Simulation summary

r2SCAN gives an O atom (bonded to 2 In and 2 Zn; 2.99 Å from the defect) at interstitial H (charge +1; as a hydroxyl; nearest metals Ga at 2.3 Å, Zn at 2.4 Å, Zn at 2.6 Å, In at 2.8 Å and In at 2.8 Å) in amorphous InGaZnO4 (remark: not checked against measurements; a learned potential made the glass; includes a lasting rearrangement of the glass; without the cell's charged background, about 0.2 eV higher per unit of positive charge; with the core hole its sign may differ) an O 1s binding energy shift without final-state effects, relative to the O average in the defect-free film of -0.45 eV and an O 1s binding energy shift in the initial-state approximation, relative to the same atom without the defect of 0.11 eV.